r²SCAN predicts that the (001) surface of MgTaGe (P4/nmm) (14.0 Å film) has a mean distance to the nearest neighbour of 2.764 Å, a distance between the film's outermost nuclei of 11.64 Å and a shortest distance between two atoms of 2.737 Å.

GGA-PBEsol predicts that a HfGeN2O(010) slab (Cc, No. 9) (6.2 Å thick layer) (remark: doubtful: the cells may differ in a second way, such as a distortion that only some of them made, so their differences needn't come from the stated change) has an electron affinity of 3.80 eV.